Crystal, Space group, Case, Method, Remark, Result, measured
tetragonal YMn2Si2, I4/mmm, "Fe substitutional on Mn (Fe_Mn), 1 in 10", DFT-r2SCAN, -, electronic DOS in a window of about ±0.4 eV centered on the Fermi energy 0.524 states/eV per atom; electron spin polarization in an energy window around E_F -20.04 %; net μ_spin per cell 21.58 μB; maximum spin magnetic moment on a single atom 2.489 μB, -
orthorhombic Sn2ZnO3, Pmmn, -, SOGGA, -, average electron effective mass 0.39 m0, -
monoclinic ZnHgSe2, Cm, -, DFT-PBEsol, -, crystallographic density D_x 6.910 g/cm^3; mean nearest-neighbour distance 2.497 Å; a-axis length 13.78 Å; b lattice parameter 4.140 Å; lattice constant c 7.242 Å; lattice parameter β (conventional cell) 99.57 deg, -
rhombohedral Hf2NbCr2C5, R3m, "neutral Nb-site vacancy (V_Nb), 40-atom cell, from the pure elements", DFT-r2SCAN, doubtful: it includes the strain energy of another functional's geometry, energy of formation 7.01 eV, -
monoclinic Ga3Al2BAs6, C2, -, DFT-HSE06, -, theoretical maximum gap around the Fermi energy 1.898 eV; theoretical gap between the highest occupied and lowest unoccupied levels 1.898 eV, -
trigonal Hf5S3Se5Te2, P3m1, "neutral antisite Se on the S sublattice (Se_S) (site 3 of 3), 45-atom cell", OFR2, -, electronic DOS in a window of about ±0.4 eV centered on the Fermi energy 0.215 states/eV per atom, -
tetragonal RhCo8S8, I4/mmm, "Zn substitutional on Co (Zn_Co), 1 in 16", DFT-r2SCAN, -, a-axis length 6.976 Å; lattice constant c 9.865 Å; average distance from the dopant site to its 4 nearest neighbors 2.321 Å; relative change in mean atomic volume 1.699 %, -
tetragonal WNi6Ga, P4/mmm, "Si substitutional on Ga (Si_Ga), 1 in 4", PET-OMat-S (machine-learned potential), -, ΔE_sub -0.13 eV, -
tetragonal Zr3ZnIn2, P4/mmm, "Ag substitutional on In (Ag_In), 1 in 18", r2SCAN+rVV10, -, electronic DOS in a window of about ±0.4 eV centered on the Fermi energy 0.720 states/eV per atom, -
PtCu3, P63/mmc, "(0001) surface, 8.4 Å film", BLYP, doubtful: it includes the strain energy of another functional's geometry, surface energy per unit area 1.03 J m⁻², -
tetragonal Sc5MnCu4(110) slab, P4/mmm, 9.0 Å film, r2SCAN+rVV10, -, workfunction 3.55 eV, -
rhombohedral Zr2VAl3, R-3m, -, PBEsol+DMFT, -, highest long-lived on-site d-electron moment in the paramagnetic (PM) phase 0.923 μB; largest instantaneous d-shell magnetic moment 2.139 μB, -
trigonal PbB2O3F2, P31m, -, TPSS, -, harmonic average of the effective mass of holes over crystal directions 1.705 m0, -
rhombohedral MgSnC2O6, R-3, "neutral C-site vacancy (V_C), 40-atom cell", TM, -, theoretical maximum gap around the Fermi energy 2.608 eV; theoretical gap between the highest occupied and lowest unoccupied levels 0.581 eV, -
Y3Sc4N7, Immm, "neutral N vacancy (site 2 of 4), 28-atom cell, from the pure elements", DFT-PBEsol, -, energy of formation 3.31 eV, -
triclinic SrCuW2O8, P-1, -, PBEsol+DMFT, -, highest long-lived on-site d-electron moment in the paramagnetic (PM) phase 0.865 μB; largest instantaneous d-shell magnetic moment 0.948 μB, -
β′-MoO3, P21/c, "Te substitutional on Mo (Te_Mo) (site 1 of 2), 1 in 8", DFT-PBEsol, -, theoretical maximum gap around the Fermi energy 1.636 eV; theoretical gap between the highest occupied and lowest unoccupied levels 1.636 eV, "undoped MoO3 (Pnma): optical gap = 3.05 eV (direct edge, optical spectra)"
MgCd2S3, P-3m1, "(10-10) surface, 13.1 Å film", DFT-HSE06, -, electron affinity (EA) 4.79 eV, -
hexagonal ScSb, P63/mmc, "neutral antisite Sc on the Sb sublattice (Sc_Sb) (site 2 of 2), 32-atom cell", DFT-PBEsol, -, electronic DOS in a window of about ±0.4 eV centered on the Fermi energy 0.479 states/eV per atom, -
tetragonal Sc5Se4S(110) slab, I4/m, 12.0 Å film, WC, doubtful: it includes the strain energy of another functional's geometry, surface energy per unit area 0.80 J m⁻², -
Sc2SbS, R3m, "neutral Sc vacancy (site 2 of 2), 28-atom cell, from the pure elements", DFT-r2SCAN, -, energy of formation 2.40 eV, -
orthorhombic SrAgZn2In(100) slab, Imm2, 6.5 Å film, DFT-HSE06, doubtful: it includes the strain energy of another functional's geometry, surface energy per unit area 0.72 J m⁻², -
tetragonal Sc3ZnAl2, P4/mmm, -, r2SCAN+rVV10, -, mean atomic volume 18.8 Å3/atom, -
triclinic AgAuAl2, P-1, -, PET-OMat-S (machine-learned potential), -, enthalpy of formation -0.23 eV atom⁻¹, -